DFT results

Within r²SCAN+rVV10, a free-standing (0001) film of 10 cation layers cut from wurtzite (P63mc) ZnO (bare) (remark: not checked against measurements; the relaxation didn't fully converge; unsure, as the film's gap is nearly or fully closed in r2SCAN+rVV10) is found to have an electron potential energy in vacuum outside the positive polar surface minus that outside the negative one of -3.43 eV.

Within HSE06 on r²SCAN+rVV10 geometries, a freestanding Hf<sub>0.5</sub>Zr<sub>0.5</sub>O<sub>2</sub> membrane with (001) faces and 2 cation layers, derived from the polar oIII polymorph (Pca2_1) (polar axis c, Hf and Zr in alternate planes, with 1 × (OH⁻ added on the positive face and H⁺ added on the negative face) per 26 Å² cell) (remark: not checked against measurements; it may have no barrier to the lower form; sensitive to the arrangement of H; only metastable) is found to have an electron potential energy in vacuum outside the positive polar surface minus that outside the negative one of 0.37 eV.

Within PBEsol on r²SCAN+rVV10 geometries, a freestanding ZrO<sub>2</sub> membrane with (001) faces and 8 cation layers, derived from the polar oIII polymorph (Pca2_1) (polar axis c, with 2 H2O taken up on each face per 27 Å² cell, faces named by its polarization as cut) (remark: not checked against measurements; the film left that phase as it relaxed, and what it became depends on the search; sensitive to the arrangement of H) is found to have an electron potential energy in vacuum outside the positive polar surface minus that outside the negative one of -0.68 eV.

a freestanding HfO<sub>2</sub> membrane with (111) faces and 5 cation layers, derived from the polar oIII polymorph (Pca2_1) (polar axis c, with 1 × (OH⁻ added on the positive face and H⁺ added on the negative face) per 45 Å² cell) was studied in r²SCAN on r²SCAN+rVV10 geometries (remark: not checked against measurements; sensitive to the arrangement of H), where its electron potential energy in vacuum outside the positive polar surface minus that outside the negative one equals 0.48 eV.